Calculated properties

Sc5O5N (C2/m) by phonons alone in PBEsol, at 300 K => mean free path of electrons at 300 K 9.1 nm